Simulation summary

## HfPdNiAl (space group F-43m)
RPA@r2SCAN results
formation enthalpy: -0.68 eV/atom

## RaAs2O6 (space group P-31m)
r2SCAN results
formation enthalpy: -1.92 eV/atom

## ScInCS (space group P2/m)
PBEsol results
formation enthalpy: -0.49 eV/atom

## C5H4N2S2 (space group P2_1/m)
PBEsol+D3(BJ) results
remark: doubtful: it includes the strain energy of another functional's geometry
formation enthalpy: 0.04 eV/atom

## C6H14Cl4CoN2 (space group P21/c)
rVV10 results
formation enthalpy: -0.36 eV/atom

## Rh5GaP (space group P4/mmm)
r2SCAN results
formation enthalpy: -0.46 eV/atom

## BaCaMg4As4 (space group Cmmm)
SevenNet-0 (machine-learned potential) results
formation enthalpy: -0.88 eV/atom

## Ga4SbBi3 (space group P-43m)
PET-MAD-S 1.6 (machine-learned potential) results
formation enthalpy: -0.08 eV/atom